First-principles data

clean (1̄11)-oriented monoclinic HfO₂ surface, C atom (in C2H6N; bonded to 3 H and N; one of 2 alike) of the adsorbed product of the step Sn(NMe2)4 → Sn(NMe2)3* + NMe2*, adsorbate coverage of 0.76 per nm² by r²SCAN ΔSCF on r²SCAN+rVV10 geometries (remark: its lab check passed, but had no case like this; the product may have lower forms) -> binding energy E_b of the carbon 1s level with respect to the vacuum level of the surface without adsorbates (calibrated to one measured line) 289.97 eV
hydroxylated anatase TiO₂(001) surface (4.7 terminal OH/nm²), C atom (bonded to 3 H and Si; one of 2 alike) of intact adsorbed SiMe2(NMe2)2, adsorbate coverage of 0.78 per nm² by r²SCAN ΔSCF on r²SCAN+rVV10 geometries (remark: its lab check passed, but had no case like this; the real surface's full reconstruction is left out; at best metastable, as a reacted form is lower) -> binding energy E_b of the carbon 1s level with respect to the vacuum level of the surface without adsorbates (calibrated to one measured line) 289.20 eV
hydroxylated α-Al₂O₃(0001) termination with 15.3 μ-OH/nm², C atom (in a molecule with no bond to the surface; bonded to 2 H and 2 C; one of 4 alike) of intact adsorbed HexSH, adsorbate coverage of 0.73 per nm² by HSE06 ΔSCF on r²SCAN+rVV10 geometries (remark: its lab check passed, but had no case like this) -> binding energy E_b of the carbon 1s level with respect to the vacuum level of the surface without adsorbates (calibrated to one measured line) 289.71 eV
α-cristobalite SiO2(101) with 4.9 F per nm², C atom (bonded to 3 H and N; one of 8 alike) of intact adsorbed Zr(NMe2)4, coverage 0.61 per nm² by r²SCAN ΔSCF on r²SCAN+rVV10 geometries (remark: its lab check passed, but had no case like this; at best metastable, as a reacted form is lower) -> binding energy E_b of the carbon 1s level with respect to the vacuum level of the surface without adsorbates (calibrated to one measured line) 291.41 eV
AlN(10-10), with one NH2 on each top Al and one H on each top N, C atom (bonded to 3 H and Al; C-Al 2.00 Å; one of 2 alike) of intact adsorbed AlMe3, coverage 1.08 per nm² by r²SCAN ΔSCF on r²SCAN+rVV10 geometries (remark: its lab check passed, but had no case like this) -> binding energy E_b of the carbon 1s level with respect to the vacuum level of the surface without adsorbates (calibrated to one measured line) 287.21 eV
Si(100)-(2×1), with one Cl on each dimer atom, C atom (in CH3; bonded to 3 H, and to Si of the surface) of reacted AlMeCl2 (split into AlCl3 (with Cl from the slab, with no bond to the surface) and CH3 (on Si)), coverage 0.85 per nm² by PBEsol ΔSCF on r²SCAN+rVV10 geometries (remark: its lab check passed, but had no case like this; other products may be lower) -> binding energy E_b of the carbon 1s level with respect to the vacuum level of the surface without adsorbates (calibrated to one measured line) 289.59 eV
(0001) face of beta-Si₃N₄ bearing 6.0 NH₂ and 6.0 NH species per square nanometre, C atom (in a molecule with no bond to the surface; bonded to 3 H and C) of intact adsorbed BuOH, adsorbate coverage of 0.67 per nm² by HSE06 ΔSCF on r²SCAN+rVV10 geometries (remark: its lab check passed, but had no case like this) -> binding energy E_b of the carbon 1s level with respect to the vacuum level of the surface without adsorbates (calibrated to one measured line) 289.21 eV
ZrO₂(1̄11) (monoclinic, hydroxylated, bridging OH at 4.5 nm⁻²), C atom (bonded to 3 H and O) of intact adsorbed Hf(MeCp)2Me(OMe), adsorbate coverage of 0.75 per nm² by r²SCAN ΔSCF on r²SCAN+rVV10 geometries (remark: its lab check passed, but had no case like this) -> binding energy E_b of the carbon 1s level with respect to the vacuum level of the surface without adsorbates (calibrated to one measured line) 290.73 eV